Calculated properties

With DFT (PBEsol), we obtain for ordered Zr1.5Hf0.5CrN3 (P-62m, No. 189) a theoretical band gap Eg of 0.0 eV.
Calculations on ordered In0.25Ga0.75As (Amm2, No. 38) with DFT (r2SCAN) yield a mean atomic volume of 24 Å^3/atom.
With DFT-LDA, we obtain for the (110) facet of Si2N2O (Cmc2_1, No. 36) (film thickness 9.4 Å) an electron affinity χ of 3.3 eV.
With DFT (r2SCAN), we obtain for a neutral native Mg interstitial in ordered MgSn0.5Si0.5N2 (I-4, No. 82) (32-atom cell, μi = μi(pure element)) (remark: doubtful: it includes the strain energy of another functional's geometry) an E_f of 5.5 eV.
With SCAN, we obtain for neutral Li in an interstitial position in ordered Si0.5Sn0.25Ge0.25 (P-4m2, No. 115) (32-atom host supercell) a theoretical largest Eg near the Fermi energy of 0.299 eV and a theoretical energy gap between occupied and unoccupied states of 0.000 eV.
With DFT (PBEsol), we obtain for Ba2FeNbO6 (P4/mmm) (remark: not the ground state) a lattice parameter along the a axis of 3.998 Å and a c-axis lattice parameter of 8.240 Å.
With DFT (r2SCAN), we obtain for S substituting for P (site 2 of 2) in TiP-type HfP (P63/mmc) (1 in 16) a D(E) averaged from about 0.4 eV below to about 0.4 eV above EF of 0.288 states/eV per atom.
With rev-vdW-DF2, we obtain for a 2D slab of 1T-PtS2 (2-layer slab) an avg. NN distance rNN of 2.398 Å, a separation of the outermost nuclei along the surface normal of 7.473 Å and a mean spacing of neighbouring layers of 4.993 Å.